First-principles data

With HSE06-D3(BJ)//r2SCAN+rVV10 with a CCSD(T) cluster correction, we obtain for the etch step (*O)3Si(SH) + HF(g) + H2O(g) → (*O)3SiF + H2O(g) + H2S(g) (HF replacing SH, with H2O as the proton's relay) on α-cristobalite SiO2(101) slab terminated by 4.9 single Si–OH groups per nm² of surface (1.63 nm² slab model) (remark: not checked against measurements) a coadsorption energy E_coads of both reactant molecules (negative = bound) of -1.19 eV.
With RPBE//r2SCAN+rVV10, we obtain for the etch step (*N)3Si(NH2) + HF(g) + H2O(g) → (*N)3SiF + H2O(g) + NH3(g) (HF replacing NH2, with H2O as the proton's relay) on β-Si3N4(10-10) surface with 4.5 NH2 groups and 4.5 NH groups per nm² (1.32 nm² slab model) (remark: not checked against measurements; a proton is already shared or passed in the adsorbed state) a coadsorption energy E_coads of both reactant molecules (negative = bound) of -1.02 eV.